Within PBE0-D3(BJ), the gas-phase reaction [Ag(OtBu)]2 → 2 Ag(OtBu) (remark: not checked against measurements) is found to have a 298 K dissociation enthalpy of 174.7 kJ/mol and an entropy of reaction, ΔS_rxn (T = 298 K, P = 1 bar) of 181 J/(mol K). a single Co adatom on Co(0001) with Si in a quarter of its top layer was studied in RPBE (remark: the added element's arrangement is assumed), where its nearest-neighbour distance to Co at the preferred adsorption site equals 2.26 angstrom, its perpendicular height over the clean surface's highest atom, in the most favorable site equals 1.61 angstrom, its Bader charge at the lowest-energy site equals -0.07 e and its size of the adatom's Hirshfeld spin moment at its lowest-energy binding site equals 1.87 μ_B. the gas-phase dissociation ZrMeCl → ZrMe + Cl was studied in r²SCAN-D4//ωB97X-D3(BJ) (remark: not checked against measurements; a ground state's spin is unsure), where its bond dissociation energy at 0 K equals 5.33 eV. Within scalar-relativistic LDA, an isolated pair of neutral Cl and Hf atoms (lowest electronic state found, relative to the separate atoms) (remark: not checked against measurements; lacks spin-orbit coupling, which matters here) is found to have an interaction energy at a separation of 1.6 Å of 4.229 eV, an interaction energy at a separation of 1.8 Å of -2.442 eV and an interaction energy at a separation of 2 Å of -5.097 eV. the insertion Al(CH₃)₂Cl(g) + SiH₂(g) → Al(SiH₂Cl)(CH₃)₂(g) was studied in CCSD(T)//ωB97X-D3(BJ), where its enthalpy of reaction at 298 K equals -139.0 kJ/mol. Within ωB97X-D3(BJ), gaseous SnCl2I⁺ (singlet, cation of: dichloroiodotin) is found to have a center-to-ligand Sn-Cl separation of 2.228 angstrom, an internuclear separation R(Sn–I) of 2.528 angstrom, a chlorine–tin–chlorine angle of 114 ° and a chlorine–tin–iodine angle of 123 °. Within HSE06 on r²SCAN geometries, an In atom (bonded to 5 O at 2.07 to 2.34 Å) in a-InGaZnO₄ model prepared by cooling at 3 K/ps (quenched structure 4, no defects) (remark: such values missed their lab check, which had only other elements; a learned potential made the glass) is found to have a C_Q(¹¹⁵In) of 253 MHz. Within LAK on r²SCAN geometries, an O atom (bonded to 3 Ga; 2.98 Å from the defect) at an O vacancy (charge 0; the missing O was bonded to 3 Ga; nearest metals Ga at 1.4 Å, Ga at 1.7 Å, Ga at 1.9 Å, Zn at 3.5 Å and Zn at 3.5 Å) in amorphous In-Ga-Zn oxide (In:Ga:Zn = 1:3:2) (remark: such values missed their lab check; a learned potential made the glass) is found to have a C_Q (e²qQ/h) of ¹⁷O of 5.46 MHz. gaseous Mo(NMe2)2 (name: bis(dimethylamido)molybdenum) was studied in ωB97M-V//ωB97X-D3(BJ), where its spin multiplicity of the ground state equals 5. bis(1-dimethylamino-2-methyl-2-propoxo)tin adsorbed on hydroxylated α-Al2O3(0001), with 15.3 bridging OH per nm² (coverage 0.73 per nm², intact) was studied in r²SCAN+rVV10 (remark: partly dissociated, with a bond stretched by over 18%), where its net charge of the adsorbed species by Bader partitioning equals 0.01 e and its shift in the local vacuum level above the surface upon adsorption equals 0.02 eV. The recoil ejection of O from the surface of fluorinated monoclinic HfO2(001), with 7.6 bridging F per nm² (single trajectory, O bonded to 3 Hf atoms of the slab and 1.71 Å lower than the highest atom, given 12.16 eV of kinetic energy along the outward normal, 1.06 nm² supercell, T = 0 K) was studied in r²SCAN molecular dynamics, where its mag. moment on the O (atomic spheres, 4.51 fs) equals 0.00 μ_B, its mag. moment on the O (atomic spheres, 9.29 fs) equals 0.00 μ_B, its mag. moment on the O (atomic spheres, 13.69 fs) equals 0.00 μ_B, its mag. moment on the O (atomic spheres, 19.94 fs) equals 0.67 μ_B, its mag. moment on the O (atomic spheres, 27.4 fs) equals 0.95 μ_B and its mag. moment on the O (atomic spheres, 34.73 fs) equals 1.05 μ_B. Within DD-PBE0 on HSE06 geometries, a N–H defect pair (N_O–Hᵢ) in monoclinic zirconium(IV) oxide (P2₁/c, no. 14) (charge +1, spin 1/2, on the O site with 3 Zr at a mean 2.09 Å, about C1 symmetry, nucleus: Zr with 6 O at 2.05 to 2.23 Å and 1 N at 2.37 Å, 2.37 Å from the atom with the most spin) (remark: this charge is never the stable one) is found to have a ⁹¹Zr quadrupole coupling constant C_Q of -37.6 MHz and a spin density integrated over the atom's Voronoi cell of 0.008 electrons. gaseous Bi(SiH3)3⁻ (doublet, anion of: tris(silyl)bismuth) was studied in ωB97X-D3(BJ), where its shortest center-to-ligand Bi-Si distance equals 2.573 angstrom, its longest center-to-ligand Bi–Si distance equals 2.762 angstrom, its smallest ∠(Si–Bi–Si) equals 84 ° and its widest Si–Bi–Si angle equals 127 °. Within scalar-relativistic Hartree-Fock, a single gas-phase pair of neutral Ne and Kr atoms (lowest potential curve found, separated-atom asymptote set to zero) (remark: the same calculation in r2SCAN missed its lab check on noble gases' repulsion below 80 eV) is found to have an interaction energy at a separation of 0.15 Å of 11872.6 eV, an interaction energy at a separation of 0.2 Å of 6949.1 eV, an interaction energy at a separation of 0.25 Å of 4410.4 eV, an interaction energy at a separation of 0.3 Å of 2900.3 eV, an interaction energy at a separation of 0.35 Å of 1975.4 eV and an interaction energy at a separation of 0.4 Å of 1391.5 eV. Within optB88-vdW//rev-vdW-DF2, HCO adsorbed on Ir(111) with a precoverage of 3.9 CH nm⁻² (simulation cell of 1.03 nm² in the surface plane) (remark: the same calculation in rev-vdW-DF2 missed its lab check on clean surfaces) is found to have a ΔE_form with CH₄, H₂O and H₂ gases as the energy reference of 1.30 eV and an adsorption energy difference from the bare surface (positive if weaker) of 0.21 eV. gaseous GeHCl⁻ (doublet, anion of: chlorogermylene) was studied in ωB97X-D3(BJ), where its Hirshfeld partial charge on germanium equals -0.40 e, its Hirshfeld partial charge on hydrogen equals -0.17 e, its Hirshfeld partial charge on chlorine equals -0.43 e, its Hirshfeld spin population on the Ge atom equals 0.90, its Hirshfeld spin population on the H atom equals 0.04 and its Hirshfeld spin population on the Cl atom equals 0.07.